Ca2Mg2AsSe2Cl (Imm2) by WC (remark: doubtful: it includes the strain energy of another functional's geometry) -> energy of mixing from Ca4AsSe2Cl and Mg4AsSe2Cl in the I4/mmm structure 30.17 meV/atom